Calculated properties

compound & space group & system & method & remark & result \\
\hline
bromine atom replacing selenium in a free-standing 1T-PtSe2 monolayer & - & - & r2SCAN+rVV10 & a lower bound, as the guest's own compounds aren't counted; not checked against measurements & neutral-state formation energy at Pt-rich chemical potentials, with solid bromine as the Br source 0.25 eV; neutral-state formation energy at Se-rich chemical potentials, with solid bromine as the Br source 0.78 eV \\
cubic indium phosphide & F-43m, cubic & Sc substituting for In at the (110) antiphase boundary, after sliding sideways from the ideal structure, charge 0 & PBEsol on r2SCAN geometries & not checked against measurements & segregation energy at the site closest to the fault plane (negative = bound) 0.712 eV; E_seg at the most stable site near the fault, negative for binding -0.066 eV \\